| Crystal | Symmetry | Case | Method | Result |
|---|---|---|---|---|
| HfO₂ (hafnia) | - | PKA on the Hf sublattice, monoclinic baddeleyite structure, axes a < b < c, β = 99°, bonded to 7 O, 192-atom cell at 0 K, kicked about 3° off [100], 33° from pointing at a bonded neighbour, on a line that passes 1.1 Å from the O atom 1.7 Å ahead | r²SCAN molecular dynamics | greatest kinetic energy of any other atom (after a recoil of 42.8 eV) 3.0 eV |
| MgO (magnesium oxide) | No. 225 | PKA on the O sublattice, bonded to 6 Mg, 184-atom cell at 0 K, kicked about 3° off [111], 53° from pointing at a bonded neighbour, on a line that passes 0.2 Å from the Mg atom 3.6 Å ahead | r²SCAN molecular dynamics | greatest kinetic energy of any other atom (after a recoil of 11.9 eV) 0.9 eV; greatest kinetic energy of any other atom (after a recoil of 14.3 eV) 1.2 eV; greatest kinetic energy of any other atom (after a recoil of 17.2 eV) 1.6 eV; greatest kinetic energy of any other atom (after a recoil of 20.6 eV) 1.9 eV; greatest kinetic energy of any other atom (after a recoil of 24.8 eV) 5.2 eV; greatest kinetic energy of any other atom (after a recoil of 29.7 eV) 9.5 eV |
| GaAs | F-43m | recoiling As atom, bonded to 4 Ga, 144-atom cell at 0 K, kicked along [1 0.08 0.09], 55° from pointing at a bonded neighbour, on a line that passes 1.5 Å from the Ga atom 4.5 Å ahead | r²SCAN molecular dynamics | greatest kinetic energy of any other atom (after a recoil of 6.91 eV) 1.0 eV; greatest kinetic energy of any other atom (after a recoil of 8.29 eV) 2.0 eV; greatest kinetic energy of any other atom (after a recoil of 9.95 eV) 2.1 eV; greatest kinetic energy of any other atom (after a recoil of 11.9 eV) 2.2 eV; greatest kinetic energy of any other atom (after a recoil of 13.1 eV) 2.4 eV; greatest kinetic energy of any other atom (after a recoil of 14.3 eV) 1.0 eV |
| AlN (aluminum nitride) | No. 186 | PKA on the Al sublattice, wurtzite structure, bonded to 4 N, 192-atom cell at 0 K, kicked about 3° off the line of one of its bonds, away from that neighbour, 67° from pointing at a bonded neighbour, 72° from the c axis, on a line that passes 1.3 Å from the Al atom 4.2 Å ahead | r²SCAN molecular dynamics | greatest kinetic energy of any other atom (after a recoil of 11.9 eV) 3.2 eV; greatest kinetic energy of any other atom (after a recoil of 14.3 eV) 3.4 eV; greatest kinetic energy of any other atom (after a recoil of 17.2 eV) 3.6 eV; greatest kinetic energy of any other atom (after a recoil of 20.6 eV) 3.9 eV; greatest kinetic energy of any other atom (after a recoil of 24.8 eV) 4.7 eV; greatest kinetic energy of any other atom (after a recoil of 27.1 eV) 2.7 eV |
| Si (silicon) | No. 227 | PKA on the Si sublattice, bonded to 4 Si, 144-atom cell at 0 K, kicked along [-1 0.03 0.54], 40° from pointing at a bonded neighbour, on a line that passes 1.1 Å from the Si atom 3.7 Å ahead | r²SCAN molecular dynamics | greatest kinetic energy of any other atom (after a recoil of 6.91 eV) 2.9 eV; greatest kinetic energy of any other atom (after a recoil of 8.29 eV) 2.4 eV; greatest kinetic energy of any other atom (after a recoil of 9.95 eV) 2.1 eV; greatest kinetic energy of any other atom (after a recoil of 11.9 eV) 2.4 eV; greatest kinetic energy of any other atom (after a recoil of 14.3 eV) 2.5 eV; greatest kinetic energy of any other atom (after a recoil of 17.2 eV) 3.5 eV |
| Si3N4 | - | recoiling Si atom, β-Si3N4 structure, bonded to 4 N, 182-atom cell at 0 K, kicked along [0.23 0.03 -0.26 1], 60° from pointing at a bonded neighbour, on a line that passes 1.2 Å from the N atom 3.4 Å ahead | r²SCAN molecular dynamics | greatest kinetic energy of any other atom (after a recoil of 32.6 eV) 3.2 eV; greatest kinetic energy of any other atom (after a recoil of 35.7 eV) 2.6 eV |
| C (carbon) | No. 227 | PKA on the C sublattice, bonded to 4 C, 184-atom cell at 0 K, kicked along [-1 0.19 0], 47° from pointing at a bonded neighbour, on a line that passes 0.7 Å from the C atom 3.5 Å ahead | r²SCAN molecular dynamics | greatest kinetic energy of any other atom (after a recoil of 11.9 eV) 1.3 eV; greatest kinetic energy of any other atom (after a recoil of 17.2 eV) 2.2 eV; greatest kinetic energy of any other atom (after a recoil of 20.6 eV) 3.9 eV; greatest kinetic energy of any other atom (after a recoil of 24.8 eV) 4.1 eV; greatest kinetic energy of any other atom (after a recoil of 29.7 eV) 4.2 eV; greatest kinetic energy of any other atom (after a recoil of 32.6 eV) 4.4 eV |
| Al₂O₃ (aluminum oxide) | - | PKA on the Al sublattice, corundum structure, bonded to 6 O, 190-atom cell at 0 K, kicked about 3° off [10-10], 37° from pointing at a bonded neighbour, on a line that passes 0.6 Å from the Al atom 2.7 Å ahead | r²SCAN molecular dynamics | greatest kinetic energy of any other atom (after a recoil of 11.9 eV) 1.8 eV; greatest kinetic energy of any other atom (after a recoil of 17.2 eV) 3.2 eV; greatest kinetic energy of any other atom (after a recoil of 20.6 eV) 4.3 eV; greatest kinetic energy of any other atom (after a recoil of 24.8 eV) 5.7 eV; greatest kinetic energy of any other atom (after a recoil of 29.7 eV) 7.6 eV; greatest kinetic energy of any other atom (after a recoil of 35.7 eV) 10.2 eV |
| SiC (silicon carbide) | No. 216 | PKA on the C sublattice, bonded to 4 Si, 184-atom cell at 0 K, kicked about 3° off [-1-1-1], 3° from pointing at a bonded neighbour, on a line that passes 0.1 Å from the Si atom 1.9 Å ahead | r²SCAN molecular dynamics | greatest kinetic energy of any other atom (after a recoil of 11.9 eV) 5.6 eV; greatest kinetic energy of any other atom (after a recoil of 14.3 eV) 7.1 eV; greatest kinetic energy of any other atom (after a recoil of 17.2 eV) 8.9 eV; greatest kinetic energy of any other atom (after a recoil of 20.6 eV) 11.3 eV; greatest kinetic energy of any other atom (after a recoil of 24.8 eV) 14.0 eV; greatest kinetic energy of any other atom (after a recoil of 29.7 eV) 17.4 eV |
| ordered Si₀.₅Ge₀.₅ | No. 216 | PKA on the Ge sublattice, bonded to 4 Si, 144-atom cell at 0 K, kicked about 3° off [111], 68° from pointing at a bonded neighbour, on a line that passes 2.1 Å from the Si atom 4.1 Å ahead | r²SCAN molecular dynamics | greatest kinetic energy of any other atom (after a recoil of 6.91 eV) 1.8 eV; greatest kinetic energy of any other atom (after a recoil of 8.29 eV) 2.6 eV; greatest kinetic energy of any other atom (after a recoil of 9.95 eV) 3.2 eV; greatest kinetic energy of any other atom (after a recoil of 11.9 eV) 0.5 eV; greatest kinetic energy of any other atom (after a recoil of 13.1 eV) 0.6 eV; greatest kinetic energy of any other atom (after a recoil of 14.3 eV) 0.9 eV |
| SiO2 | - | recoiling O atom, α-quartz structure, bonded to 2 Si, 180-atom cell at 0 K, kicked along [1 -0.75 -0.25 0.2], 66° from pointing at a bonded neighbour, on a line that passes 1.4 Å from the O atom 3.0 Å ahead | r²SCAN molecular dynamics | greatest kinetic energy of any other atom (after a recoil of 11.9 eV) 1.0 eV; greatest kinetic energy of any other atom (after a recoil of 14.3 eV) 1.4 eV |